formula, case, theory, remark, "core-level C 1s binding energy (from the vacuum level of the adsorbate-free surface, calibrated to one measured line) [eV]"
low-cristobalite SiO2 (101) facet terminated by single silanols at 4.9/nm², "C atom (in C13H17HfO; bonded to 3 H and C; one of 2 alike) of the adsorbed product of the step O-H* + Hf(MeCp)2Me(OMe) → O-Hf(MeCp)2(OMe)* + CH4, adsorbed at a surface density of 0.61 × 10¹⁴ per cm²", PBEsol ΔSCF on r2SCAN+rVV10 geometries, "its lab check passed, but had no case like this; the product may have lower forms", 290.21